Crystal; Symmetry; System; Method; Remark; Result
initially bare a-InGaZnO4 after replacement of 0.9 O/nm² with F (2 F per O replaced); -; reaction O(surface) + F2(g) → 2 F(surface) + 1/2 O2(g), 1.16 nm² slab cell; HSE06//r2SCAN+rVV10; "not checked against measurements; one patch of a glass that a learned potential made"; mean reaction energy (from zero up to this coverage) -4.87 eV
tetragonal Ru5Nb3B2; P4/mbm; r2SCAN-optimized geometry; PBEsol + Boltzmann transport with a constant relaxation time; "the same calculation in r2SCAN missed its lab check on Hall coefficients for a constant mean free path; so anisotropic that a polycrystal's value can lie far from the mean"; "ordinary weak-field Hall coefficient at 295 K (negative if electron-like) (field along a) 0.613 ×10⁻¹⁰ m³/C; ordinary weak-field Hall coefficient at 295 K (negative if electron-like) (field along c) 44.5 ×10⁻¹⁰ m³/C; ordinary weak-field Hall coefficient at 295 K (negative if electron-like) (averaged over directions) 15.2 ×10⁻¹⁰ m³/C"
gaseous NiCl2(NMe3)⁻; -; doublet, anion of: dichloro(trimethylamine)nickel; ωB97X-D3(BJ); -; "shortest Ni-Cl distance (center to ligand) 2.234 Å; longest Ni-Cl distance (center to ligand) 2.257 Å; Ni-N distance 2.133 Å; Cl-Ni-Cl angle 155 degrees; smallest Cl-Ni-N angle 99 degrees; largest Cl-Ni-N angle 106 degrees"
tetragonal ZrO2; -; Pd_{Zr}; HSE06; "less sure for a partly filled d or f shell; the host's gap may be too narrow"; "transition level above valence band (-3/-4) 4.38 eV; transition level below conduction band (-3/-4) 1.35 eV"
hcp Ru(0001)/fcc Rh(111) interface; -; mean of 3 small samples, listed from the bottom up, strained by up to 0.3%, close-packed rows parallel, with about 25% of the atoms exchanged at random between the two interfacial planes; r2SCAN + Landauer transport; "this method missed its lab check on sharp joins of pure metals; the mixing is imposed, and needn't be stable; it has moments that may be an artifact"; specific resistance 0.305 fΩ m²
the gas-phase dissociative ionization e⁻ + Se(NCO)2 → Se(NCO)⁺ + NCO + 2 e⁻; -; -; ωB97M-V//ωB97X-D3(BJ); not checked against measurements; thermochemical threshold energy at 0 K 11.49 eV
Si–Ta pair (neutral atoms, isolated); -; energies in the center-of-mass system, collision at zero impact parameter, lowest state found; scalar-relativistic r2SCAN; "not checked against measurements; lacks spin-orbit coupling, which matters here"; "distance of closest approach (at 1 eV) 1.750 Å; distance of closest approach (at 3 eV) 1.676 Å; distance of closest approach (at 10 eV) 1.516 Å; distance of closest approach (at 30 eV) 1.297 Å; distance of closest approach (at 100 eV) 1.034 Å"
slab model of the monoclinic Hf0.5Zr0.5O2 (001) surface (P21/c, free-standing, 4 cation layers); -; Hf/Zr alternating plane by plane, after adsorption of 2 H2O per side per 27 Å² cell; r2SCAN+rVV10; "not checked against measurements; sensitive to the arrangement of H"; "mean bond length of O bound to 2 cations (at the face with the lower vacuum level) 2.04 Å; mean Bader charge of O bound to 2 cations (at the face with the lower vacuum level) -1.28 e; mean bond length of O bound to 3 cations (at the face with the lower vacuum level) 2.10 Å; mean Bader charge of O bound to 3 cations (at the face with the lower vacuum level) -1.31 e; mean bond length of O bound to 4 cations (at the face with the lower vacuum level) 2.21 Å; mean Bader charge of O bound to 4 cations (at the face with the lower vacuum level) -1.35 e"
ionizing collision of an electron with a free AsHF2 molecule producing AsHF + F⁺ + 2e; -; -; B2GP-PLYP-D3(BJ)//ωB97X-D3(BJ); not checked against measurements; thermochemical threshold energy at 0 K 21.96 eV
CH3NC(CH3)NCH2 adsorbed on NiSi(111) exposing both Ni and Si atoms; -; -; r2SCAN+rVV10//rev-vdW-DF2; the same calculation in rev-vdW-DF2 missed its lab check on binding energies; "harmonic free energy of adsorption at 10 Pa (200 °C) -2.05 eV; harmonic free energy of adsorption at 10 Pa (300 °C) -1.73 eV; harmonic free energy of adsorption at 10 Pa (400 °C) -1.42 eV"
reaction Ni(acac)2* → Ni(CH3C(O)CC(CH3)O)(acac)* + H* on Al/Ni-terminated NiAl(110) precovered with 21.9 Ni per nm²; -; 1.64 nm² cell, acac: acetylacetonate; r2SCAN+rVV10//rev-vdW-DF2; "the same calculation in rev-vdW-DF2 missed its lab check on clean surfaces' barriers; the surface itself rearranges; may include the slab's own magnetism; the program warned about an electronic state"; energy of the transition state relative to the gas-phase reactant -2.40 eV
BN; F-43m; Si on N's site, charge +2, 3 unpaired electrons, no free-carrier scattering, 1e20 defects/cm³; PBEsol (partly with r2SCAN force constants) + T-matrix and Boltzmann transport; "the same calculation in r2SCAN missed its lab check on dopants that give free carriers; the defect's scattering is probably a little low; leaves out scattering by the defect's spin or reorientation; from a small supercell, whose images affect the defect strongly"; "lattice thermal conductivity at 200 K 820 W/(m K); lattice thermal conductivity at 400 K 328 W/(m K); lattice thermal conductivity at 600 K 259 W/(m K)"
amorphous In-Ga oxide (In:Ga = 2:1); -; "O atom (bonded to 2 In and 1 Ga; 3.92 Å from the defect) at interstitial H (charge +1; as a hydroxyl; nearest metals Ga at 2.5 Å, Ga at 2.6 Å, In at 2.7 Å, In at 2.8 Å and In at 2.9 Å)"; LAK on r2SCAN geometries; "such values missed their lab check; a learned potential made the glass"; quadrupole coupling C_Q of ¹⁷O 4.66 MHz
CF2 adsorbed on Si(111), with one CH3 on each top Si atom; -; coverage 0.87 per nm², reacted: C2H3F2 (with CH3 from the surface, on Si); RPBE-D3//r2SCAN+rVV10; "not checked against measurements; other products may be lower"; reactive adsorption energy from the gas (negative if exothermic) -1.70 eV
Si-Si bond scission by HF2⁻(aq) across the SiF-Si dimer of the H-passivated Si9 cage cut from Si(100) to model silicon; -; 1 M etchant, 3 more waters treated explicitly, associative channel; PBE0-D3(BJ)/SMD//B3LYP-D4; "this method missed its lab check; the change with temperature is unreliable"; log10 of the Eyring rate per bond in s⁻¹ (80 °C, 1 mol/L of etchant) 1.3
gas-phase reaction [HfI4]2 → 2 HfI4; -; -; PBE0-D3(BJ); not checked against measurements; "dissociation enthalpy at 298 K 39.2 kJ/mol; reaction entropy at 298 K and 1 bar 162 J/(mol K)"
gas-phase dissociative electron attachment e⁻ + Ta(NtBu)F → TaF + NtBu⁻; -; -; PBE0-D3(BJ)//ωB97X-D3(BJ); not checked against measurements; thermochemical threshold energy at 0 K 5.72 eV
O monovacancy close to the am-Al2O3/beta-Ga2O3(-201) heterointerface; -; 3.1 Å into the amorphous Al2O3 from interface 1, total charge +1, reaction: H in the O vacancy → the vacancy + H on a nearby anion; r²SCAN; "one path at one site in one model; the reactants have a lower arrangement; not checked against measurements"; "forward barrier 3.02 eV; reaction energy (final less initial state) 2.85 eV"
amorphous In-Ga-Zn oxide (In:Ga:Zn = 4:1:1); -; O atom (bonded to 2 In and 1 Zn at 1.87 to 2.14 Å), defect-free, quenched sample 1; HSE06 on r2SCAN geometries; "such values missed their lab check; a learned potential made the glass"; quadrupole coupling C_Q of ¹⁷O 5.30 MHz
F–Re pair (neutral atoms, isolated); -; lowest state identified, spin-unrestricted SCF; scalar-relativistic r2SCAN; -; "expectation value of S² (0.5 Å apart) 2.01; expectation value of S² (0.6 Å apart) 2.01; expectation value of S² (0.7 Å apart) 0.00; expectation value of S² (0.8 Å apart) 0.00; expectation value of S² (0.9 Å apart) 0.00; expectation value of S² (1 Å apart) 0.00"
bare C54-phase TiSi2(001); -; "reaction hexyne → C6H9* + H* (by C-H scission; hexyne = 3-hexyne), 1.57 nm² slab cell, gas phase at 10 Pa"; transition-state theory on r2SCAN+rVV10; "this method missed its lab check on sticking probabilities; assumes that the H is carried off; the adsorbed molecule has a nearly broken bond; the slab has a lower form"; "log10 of the net rate per site in s⁻¹, ignoring competing reactions (150 °C) 4.4; log10 of the net rate per site in s⁻¹, ignoring competing reactions (250 °C) 4.4; log10 of the net rate per site in s⁻¹, ignoring competing reactions (350 °C) 4.4; log10 of the net rate per site in s⁻¹, ignoring competing reactions (450 °C) 4.3"
the aqueous cleavage of the Si-Br bond of SiH3-Br by water; -; 3 further explicit waters, in pure water, associative path; ωB97M-V/SMD//B3LYP-D4; this method missed its lab check; "Gibbs energy of the reactant complex relative to the separated reactants (25 °C) 21.3 kJ/mol; Gibbs energy of the intermediate relative to the separated reactants (adduct, 25 °C) 4.9 kJ/mol; Gibbs energy of the second transition state relative to the separated reactants (Si-Br breaks and H transfer, 25 °C) 10.5 kJ/mol; Gibbs energy of the product complex relative to the separated reactants (25 °C) -22.1 kJ/mol"
an O vacancy in amorphous In-Ga-Zn oxide (In:Ga:Zn = 1:4:1); -; mean over samples; HSE06 + transition-state theory with r2SCAN prefactors; "a learned potential made the glass; not checked against measurements"; activation energy of the defect's diffusivity (charge +2, 100 to 400 °C) 1.49 eV
non-crystalline TiO2 with 4.1 surface OH groups per square nanometer; -; reaction MoF6 → MoF5* + F*, 1.46 nm² slab cell, gas phase at 10 Pa; transition-state theory on optB88-vdW//r2SCAN+rVV10; "r2SCAN+rVV10 missed its lab check on sticking probabilities; a lower path may exist; one patch of a glass that a learned potential made"; log10 of the rate constant of the reaction from the adsorbed state in s⁻¹ (250 °C) 10.3
half-monolayer (2×1) phase of O in triply coordinated sites on Mo(110); -; "Ti atom (in C6H18N3Ti; bonded to 3 N, and to 2 O of the surface) of the adsorbed product of the step Ti(NMe2)4 → Ti(NMe2)3* + NMe2*, 0.89 nm⁻² coverage"; r2SCAN on r2SCAN+rVV10 geometries; the product may have lower forms; "Bader charge of Ti (ground state) 2.06 e; Bader charge of Ti (with the core hole, counting its charge) 1.71 e; adsorbate's gain of Bader electrons with the core hole (which overstates the charge transfer) 1.07"
Te_W in free-standing monolayer 2H-WTe2; -; -; HSE06; such sites, shapes and spins missed their lab check; "net spin moment (charge -1) 1 μB; net spin moment (charge -2) 0.0 μB"
GaN (wurtzite), Sc content 45.8% of cation sites; -; relaxed lattice parameters and positions (zero stress), one Ga26Sc22N48 SQS, no configurational averaging; LDA; not checked against measurements; longitudinal sound speed along c at open circuit 6.64 km/s
non-crystalline Al2O3 with 7.2 surface OH groups per square nanometer; -; reaction O-H* + AsH3 → O-AsH2* + H2, in-plane cell area 1.11 nm²; r2SCAN+rVV10; "a product has no bond to the surface, and might desorb; includes a surface proton's move; one patch of a glass that a learned potential made; the slab has a lower form"; length of the new As-O bond in the product 1.88 Å
non-crystalline In-Ga oxide of metal composition In:Ga = 3:1; -; "O atom (bonded to 2 In and 1 Ga; to 3 In and 1 Ga without the defect; 2.95 Å from the defect) at an O vacancy (charge +2; the missing O was bonded to 2 In and 1 Ga; nearest metals In at 2.4 Å, In at 2.5 Å, Ga at 3.0 Å, In at 3.2 Å and Ga at 3.4 Å)"; r²SCAN; "not checked against measurements; a learned potential made the glass; without the cell's charged background, about 0.2 eV higher per unit of positive charge; with the core hole its sign may differ"; "initial-state O 1s binding-energy shift (relative to its element's mean in the defect-free film) 0.31 eV; initial-state O 1s binding-energy shift (relative to the same atom without the defect) 0.09 eV"
Ge; -; Li_{Ge}, 1E20 defects/cm3 of charge -3, Li shifted off its lattice site (interstitial-like, adjacent vacancy), phonon scattering by carriers not included; r2SCAN + T-matrix and Boltzmann transport; "this method missed its lab check on dopants that give free carriers; rough, as its electronic state depends on the k-points; rough, as an atom is too loosely held to be harmonic; sensitive to a small gap between the defect's levels"; "mean phonon-defect scattering rate (0.5 THz) 0.34 ns⁻¹; mean phonon-defect scattering rate (1 THz) 7.0 ns⁻¹; mean phonon-defect scattering rate (1.5 THz) 100 ns⁻¹; mean phonon-defect scattering rate (2 THz) 120 ns⁻¹; mean phonon-defect scattering rate (3 THz) 120 ns⁻¹; mean phonon-defect scattering rate (4 THz) 99 ns⁻¹"
gas-phase reaction WBr4 → WBr3 + Br; -; -; r2SCAN-D4//PBE0-D3(BJ); not checked against measurements; reaction enthalpy at 298 K 330.3 kJ/mol
second transition state in the aqueous cleavage of the Si-O bond of Si(CH3)2-O in the ring Si(CH3)2O(SiH2O)2 (a cluster model of a low-k organosilicate) by OH⁻; -; "3 further explicit waters, etchant at 1 mol/L, associative path; at this point: Si-O breaks"; ωB97M-V/SMD//B3LYP-D4; -; "Si-O Wiberg bond order (bond to the leaving group) 0.27; intrinsic atomic orbital charge on the central Si 1.65 e; intrinsic atomic orbital charge on the leaving O -1.04 e"